DFT results

crystal & case & functional & remark & overall barrier (largest rise from any state to a later one, desorption included) [eV] \\
\hline
α-cristobalite SiO2(101) with 4.9 single silanols per nm² & reaction O-InMe2* + H2O2 → O-InMe(OMe)* + H2O (oxidant's insertion; following O-H* + InMe3 → O-InMe2* + CH4; the grafted In is bonded to one O and one OH of the surface), 1.63 nm² cell & HSE06-D3(BJ)//r²SCAN+rVV10 with a ωB97M-V cluster correction & not checked against measurements; a higher saddle may lie on the way; other bonds change too; the path ends above the lowest product, and the step's own rise may be far lower & 1.58 \\